DFT results

Task: estimate the LAK result for Si substituting for Sn in Cu2ZnSnSe4 (I-42m) (1 in 4) (remark: doubtful: it includes the strain energy of another functional's geometry).
Answer: energy of substitution 0.2 eV

Q: What does SevenNet-0 (machine-learned potential) give for Te substituting for P in In2Al3PAs4 (P1) (1 in 4)?
A: The energy of substitution is 0.4 eV.

Task: estimate the r2SCAN meta-GGA result for Si substituting for Al in Ti6RuAlC4 (P-6m2) (1 in 4).
Answer: energy of substitution -0.3 eV

Q: What does r2SCAN meta-GGA give for Y-site Sr (Sr_Y) (next to 2 Al, 10 Y and 1 Zn) in Y₈ZnAl₂ (P1̄, triclinic) (1 out of 24)?
A: The energy of substitution is 0.7 eV.

Task: estimate the HSE06+D3(BJ) result for S-site Cl (Cl_S) in Ag₂Bi₂O₂SSe (P4mm, tetragonal) (1 out of 4) (remark: doubtful: it includes the strain energy of another functional's geometry).
Answer: energy of substitution 0.5 eV

Task: estimate the AM05 result for Br-site Se (Se_Br) in Rb₂PtBr₂I₄ (I4/mmm, tetragonal) (1 out of 8) (remark: doubtful: it includes the strain energy of another functional's geometry).
Answer: energy of substitution 1.7 eV

Q: What does LAK give for Sn-site Bi (Bi_Sn) in tin(IV) sulfide (I4̄2d, tetragonal) (1 out of 10) (remark: doubtful: it includes the strain energy of another functional's geometry)?
A: The energy of substitution is 1.8 eV.

Q: What does r2SCAN+D3(BJ) give for Pd-site Ag (Ag_Pd) (10-fold site) in Pd₂GeSi (P4mm, tetragonal) (1 out of 16)?
A: The energy of substitution is 2.0 eV.

Task: estimate the HSE06 hybrid DFT result for Cr substituting for Mo in scheelite-type CaMoO4 (I41/a) (1 in 4) (remark: doubtful: it includes the strain energy of another functional's geometry).
Answer: energy of substitution 2.7 eV

Q: What does SevenNet-0 (machine-learned potential) give for Te-site Be (Be_Te) in γ-tellurium dioxide (1 out of 8)?
A: The energy of substitution is -1.6 eV.

Q: What does r2SCAN+rVV10 give for C substituting for O (site 1 of 3) in Sr3Fe2O7 (I4/mmm) (1 in 28) (remark: doubtful: it includes the strain energy of another functional's geometry)?
A: The energy of substitution is 6.5 eV.

Task: estimate the DFT (PBEsol) result for Li-site Hg (Hg_Li) in LiAlPb₂O₆ (R3, rhombohedral) (1 out of 4).
Answer: energy of substitution 3.7 eV

Q: What does DFT (PBEsol) give for Zr-site Mo (Mo_Zr) (8-fold site) in Zr₅Ge₄ (P6₃/mcm, hexagonal) (1 out of 20) (remark: doubtful)?
A: The energy of substitution is 1.0 eV.

Q: What does DFT (PBEsol) give for Pt substituting for Al in Co2AlSi2 (P-3m1) (1 in 6)?
A: The energy of substitution is 1.6 eV.

Task: estimate the r2SCAN meta-GGA result for Mo-site Mg (Mg_Mo) in γ-molybdenum monocarbide (1 out of 18).
Answer: energy of substitution 3.5 eV

Q: What does r2SCAN meta-GGA give for Hf-site Li (Li_Hf) in 1T-hafnium disulphide (1 out of 9) (remark: doubtful: it includes the strain energy of another functional's geometry)?
A: The energy of substitution is 6.3 eV.